First-principles data

According to PET-OMat-S (machine-learned potential), Ca3AsBr3 in Pm-3m has an incompressibility of 35 GPa.

According to SevenNet-l3i5+D3(BJ) (machine-learned potential), ordered BiSbSe1.5TeS0.5 in Cm has an incompressibility of 39 GPa.

According to SevenNet-0 (machine-learned potential), Cs3P2Br4Cl5 in P1 has an incompressibility of 5 GPa.

According to WC, BiBa2SbO4Cl2 in Amm2 has an incompressibility of 47 GPa.

According to PET-OMat-S (machine-learned potential), ordered Al0.1In0.1Ga0.8Sb in Pm has an incompressibility of 43 GPa.

According to Stillinger-Weber (force field), ordered ZnTe0.75Se0.25 in P-43m has an incompressibility of 64 GPa.

According to PBEsol, SnGaInMgN4 in Pm has an incompressibility of 140 GPa.

At the LDA level, scandium (Sc) in Fm-3m shows an incompressibility of 59 GPa. When Sc (α, hcp, P63/mmc) is measured, the bulk modulus is 56.7 GPa (300 K).

According to PET-OMat-S (machine-learned potential), HfZrTi2Ge2Si6 in C2 has an incompressibility of 124 GPa.

At the PBE level, Si3Ge5 in P-43m shows an incompressibility of 71 GPa.

At the PET-OMat-S (machine-learned potential) level, W3V2ZrSi3 in Amm2 shows an incompressibility of 203 GPa.

According to PET-OMat-S (machine-learned potential), Al2NiPt in P21 has an incompressibility of 165 GPa.